DFT results

Compound  Symmetry  System  experiment  Method  Result
Zr5Sc2O13  R3  -  Zr5Sc2O13 (R-3): density 5420 kg/m³  DFT-r2SCAN  density 5.45 g/cm³; energy above competing phases 38 meV/atom; cohesive energy 7.40 eV/atom
BeCd3Te4(110)  P-43m  -  -  band alignment in G0W0 (on r²SCAN's bands)  ionisation energy by G0W0 at the most stable face 6.38 eV; electron affinity by G0W0 4.00 eV
Sc5Si2Te2  Cmce  -  -  DFT-r2SCAN  size of the spin polarisation at Fermi level 7 %
alforsite (Ba5P3O12Cl)  -  (10-12) slab  -  DFT-r2SCAN  ionization energy 4.69 eV
MoHf5Ba24O36  P-3  -  -  DFT-HSE06  calculated band gap 1.90 eV
MoCdTeO6  P-421m  -  -  r²SCAN+U, scaled to measurement  energy of Mn²⁺'s emission from r2SCAN+U 2.03 eV
Ag16Cd7Ge8WTe8Se24  P1  -  -  r²SCAN+rVV10  volume 27.2 Å³/atom
skippenite (Bi2TeSe2)  R-3m  Se interstitial  -  the study of a defect in HSE06 (with r²SCAN+rVV10's lattice and size correction)  defect's donor level by HSE06, below the conduction-band bottom 0.78 eV; defect's acceptor level by HSE06, above the valence-band top 1.10 eV; defect's deepest level by HSE06, from the nearer band edge 0.38 eV
Ce2CuGe  Pmn21  -  -  DFT-r2SCAN  largest atomic moment 1.12 μB; magnetisation 0.35 T; size of the spin polarisation at Fermi level 78 %; lead of parallel spins over the best other order 18 meV per magnetic atom
Cu2ZnSiTe2S2  C2  -  -  DFT-r2SCAN  shear modulus 32 GPa; Young's modulus 83 GPa
NiMoWP3  C2/m  -  -  DFT-r2SCAN  energy of formation -0.51 eV/atom
AuAgTeSe3  P21/m  -  -  DFT-HSE06  calculated least direct gap 1.05 eV; calculated band gap with spin-orbit coupling 0.27 eV